DFT results

- RuGa2Al6 (P-62m): r²SCAN density ρ 4.701 g/cm³, mean NN distance 2.578 Å, unit-cell edge length a 7.114 Å, c 3.243 Å, mean Ru-site bond distance (CN = 9) 2.561 Å